Computed values

mercury cadmium telluride (Hg3CdTe4) (P-43m, No. 215) by DFT-r2SCAN → crystallographic density Dx 7.17 g cm⁻³, energy above the lowest-energy combination of other phases 3 meV atom⁻¹, E_coh per atom 1.73 eV atom⁻¹